Q: What does PBE+D3 give for c-Zr3N4 [I-43d]?
A: The a-axis length is 6.720 angstrom.
Measurements on it find a = 6.74 Å (cubic (c-Zr3N4)).